Simulation summary

At the r2SCAN level, a dilute Mn solute in orthorhombic MnW7Ta24 in No. 69 shows an enthalpy of solution of the dopant of 0.24 eV, a dopant solution energy at the solubility limit of 0.50 eV, a volume change per dopant atom of -4.9 Å3 and a binding energy of the impurity-vacancy pair of 0.30 eV.

At the r2SCAN level, a dilute Sr solute in monoclinic Nb15SrC8 in No. 8 shows an enthalpy of solution of the dopant of 4.59 eV, a dopant solution energy at the solubility limit of 4.59 eV, a volume change per dopant atom of 8.8 Å3 and a binding energy of the impurity-vacancy pair of 1.15 eV.

According to r2SCAN, a dilute Co solute in Zr16CoSi7 in I422 has an enthalpy of solution of the dopant of 0.15 eV, a dopant solution energy at the solubility limit of 0.79 eV, a volume change per dopant atom of -1.3 Å3 and a binding energy of the impurity-vacancy pair of -0.04 eV.

At the r2SCAN level, a dilute Ge solute in monoclinic Pt15GeB16 in No. 8 (remark: with the Ge on B) shows an enthalpy of solution of the dopant of 0.99 eV, a dopant solution energy at the solubility limit of 1.51 eV, a volume change per dopant atom of 9.4 Å3 and a binding energy of the impurity-vacancy pair of 0.62 eV.

At the r2SCAN level, a dilute Mn solute in monoclinic MnW15B16 in No. 5 shows an enthalpy of solution of the dopant of -0.61 eV, a dopant solution energy at the solubility limit of 0.09 eV, a volume change per dopant atom of -2.2 Å3 and a binding energy of the impurity-vacancy pair of -0.28 eV.

At the r2SCAN level, a dilute Ti solute in cubic W31Ti in No. 225 shows an enthalpy of solution of the dopant of -0.77 eV, a dopant solution energy at the solubility limit of -0.10 eV, a volume change per dopant atom of -0.5 Å3 and a binding energy of the impurity-vacancy pair of -0.13 eV.

According to r2SCAN, a dilute Li solute in triclinic Au15Ag40Li in No. 1 (remark: with the Li on Ag) has an enthalpy of solution of the dopant of -0.86 eV, a dopant solution energy at the solubility limit of 0.24 eV, a volume change per dopant atom of -2.9 Å3 and a binding energy of the impurity-vacancy pair of -0.01 eV.

According to r2SCAN, a dilute Ti solute in orthorhombic W7Ta24Ti in No. 69 (remark: with the Ti on Ta) has an enthalpy of solution of the dopant of 0.16 eV, a dopant solution energy at the solubility limit of 0.16 eV, a volume change per dopant atom of -1.2 Å3 and a binding energy of the impurity-vacancy pair of 0.15 eV.